According to DD-PBE0 on HSE06 geometries, Li on Al's site next to Ti on Al's site in wurtzite AlN (P63mc) (charge +1, spin 1, about C1 symmetry) (remark: the ground state is unsure) has a total spin-up minus spin-down population of the Al atoms of 0.00 electrons, a total spin-up minus spin-down population of the Li atoms of 0.07 electrons, a total spin-up minus spin-down population of the N atoms of 1.93 electrons and a total spin-up minus spin-down population of the Ti atoms of 0.00 electrons.